* Fe6O7F5 [C2], at 600 K: r2SCAN+U median velocity of phonons carrying heat along the worst-conducting direction 2.0 km s⁻¹, median lifetime of heat-carrying phonons along the direction of lowest thermal conductivity 2.1 ps
* AlAsSSi [P3m1, no. 156], at 300 K: r2SCAN+rVV10 median velocity of phonons carrying heat along the worst-conducting direction 1.4 km s⁻¹, median lifetime of heat-carrying phonons along the direction of lowest thermal conductivity 88 ps
* S$_{3}$ScU [Cmcm, no. 63], at 600 K: r2SCAN median velocity of phonons carrying heat along the worst-conducting direction 2.1 km s⁻¹, median lifetime of heat-carrying phonons along the direction of lowest thermal conductivity 19 ps
* MgGa2S4 [R-3m], at 300 K: r2SCAN+rVV10 median velocity of phonons carrying heat along the worst-conducting direction 2.0 km s⁻¹, median lifetime of heat-carrying phonons along the direction of lowest thermal conductivity 200 ps
* TiP2O6F2 [P-3], at 300 K: r2SCAN+rVV10 κ-weighted median phonon group velocity for transport along the most conductive direction 2.7 km s⁻¹, median lifetime of the phonons responsible for heat conduction along the easiest heat-flow direction 4.0 ps
* AsCa$_{2}$SbZn [P2$_{1}$/m, no. 11], at 300 K: r2SCAN+rVV10 median velocity of phonons carrying heat along the worst-conducting direction 1.4 km s⁻¹, median lifetime of heat-carrying phonons along the direction of lowest thermal conductivity 9.3 ps
* K$_{2}$PdS$_{2}$ [Immm, no. 71], at 300 K: r2SCAN median velocity of phonons carrying heat along the worst-conducting direction 1.7 km s⁻¹, median lifetime of heat-carrying phonons along the direction of lowest thermal conductivity 8.1 ps
* Cr$_{3}$MoSe$_{8}$ [Pm, no. 6], at 300 K: r2SCAN+rVV10 κ-weighted median phonon group velocity for transport along the most conductive direction 2.3 km s⁻¹, median lifetime of the phonons responsible for heat conduction along the easiest heat-flow direction 27 ps
* BaNb7O9 [P4/mmm], at 300 K: r2SCAN median velocity of phonons carrying heat along the worst-conducting direction 2.7 km s⁻¹, median lifetime of heat-carrying phonons along the direction of lowest thermal conductivity 19 ps
* Mo$_{2}$SSe$_{3}$ [P$\bar{6}$m2, no. 187], at 300 K: r2SCAN+rVV10 κ-weighted median phonon group velocity for transport along the most conductive direction 2.7 km s⁻¹, median lifetime of the phonons responsible for heat conduction along the easiest heat-flow direction 35 ps
* Na$_{2}$O$_{4}$Pd$_{3}$ [Immm, no. 71], at 600 K: r2SCAN κ-weighted median phonon group velocity for transport along the most conductive direction 2.4 km s⁻¹, median lifetime of the phonons responsible for heat conduction along the easiest heat-flow direction 4.8 ps
* NiO$_{3}$Si [C2/c, no. 15], at 600 K: r2SCAN+U κ-weighted median phonon group velocity for transport along the most conductive direction 2.8 km s⁻¹, median lifetime of the phonons responsible for heat conduction along the easiest heat-flow direction 1.1 ps
* Ag$_{2}$AlF$_{5}$ [Immm, no. 71], at 300 K: r2SCAN median velocity of phonons carrying heat along the worst-conducting direction 1.4 km s⁻¹, median lifetime of heat-carrying phonons along the direction of lowest thermal conductivity 2.4 ps
* alpha-AlLiO$_{2}$, at 300 K: r2SCAN median velocity of phonons carrying heat along the worst-conducting direction 4.1 km s⁻¹, median lifetime of heat-carrying phonons along the direction of lowest thermal conductivity 4.9 ps
* LiO$_{8}$U$_{3}$ [Amm2, no. 38], at 300 K: r2SCAN+U κ-weighted median phonon group velocity for transport along the most conductive direction 3.6 km s⁻¹, median lifetime of the phonons responsible for heat conduction along the easiest heat-flow direction 7.3 ps
* 4H-SnS2 [P63mc], at 600 K: r2SCAN+rVV10 κ-weighted median phonon group velocity for transport along the most conductive direction 2.5 km s⁻¹, median lifetime of the phonons responsible for heat conduction along the easiest heat-flow direction 6.8 ps
* AlLiP$_{2}$S$_{6}$ [C2/c, no. 15], at 600 K: r2SCAN+rVV10 median velocity of phonons carrying heat along the worst-conducting direction 2.0 km s⁻¹, median lifetime of heat-carrying phonons along the direction of lowest thermal conductivity 12 ps
* BaFeO$_{6}$Rh [P312, no. 149], at 300 K: r2SCAN+U median velocity of phonons carrying heat along the worst-conducting direction 1.8 km s⁻¹, median lifetime of heat-carrying phonons along the direction of lowest thermal conductivity 13 ps
* I$_{2}$O$_{8}$RbV [P$\bar{1}$, no. 2], at 300 K: r2SCAN median velocity of phonons carrying heat along the worst-conducting direction 0.91 km s⁻¹, median lifetime of heat-carrying phonons along the direction of lowest thermal conductivity 5.8 ps
* Zr2Se [Pnnm], at 600 K: r2SCAN κ-weighted median phonon group velocity for transport along the most conductive direction 1.8 km s⁻¹, median lifetime of the phonons responsible for heat conduction along the easiest heat-flow direction 5.5 ps
* PdS$_{3}$Si [C2/m, no. 12], at 600 K: r2SCAN+rVV10 κ-weighted median phonon group velocity for transport along the most conductive direction 3.1 km s⁻¹, median lifetime of the phonons responsible for heat conduction along the easiest heat-flow direction 7.7 ps
* SrPdIrO6 [P-31c], at 600 K: r2SCAN median velocity of phonons carrying heat along the worst-conducting direction 1.6 km s⁻¹, median lifetime of heat-carrying phonons along the direction of lowest thermal conductivity 6.2 ps
* MnPSe$_{4}$ [C2/m, no. 12], at 300 K: r2SCAN+rVV10 κ-weighted median phonon group velocity for transport along the most conductive direction 2.4 km s⁻¹, median lifetime of the phonons responsible for heat conduction along the easiest heat-flow direction 16 ps
* AgO$_{6}$RuTe [P$\bar{3}$1c, no. 163], at 300 K: r2SCAN κ-weighted median phonon group velocity for transport along the most conductive direction 2.1 km s⁻¹, median lifetime of the phonons responsible for heat conduction along the easiest heat-flow direction 9.9 ps